Calculated properties

4H-SiC in P6_3mc, point defect Fe_C, 4H, C k site, charge state +2, 2 unpaired electrons, off-site Fe, free-carrier scattering neglected, defect concentration 1×10²⁰ cm⁻³, directionally averaged
functional: HSE06 (partly with r²SCAN force constants) + T-matrix and Boltzmann transport
remark: the same calculation in r2SCAN missed its lab check on dopants that give free carriers; the defect's scattering is probably a little low; leaves out scattering by the defect's spin or reorientation; may not be converged in the phonon mesh; from a small supercell, whose images affect the defect strongly
LTC at 300 K with the defect modelled solely by changes in interatomic force constants: 223 W/(m·K)